Simulation summary

Formula; Symmetry; Theory; Heat of formation [eV atom⁻¹]
ZnCa; P4/mmm; DFT-PBEsol; -0.19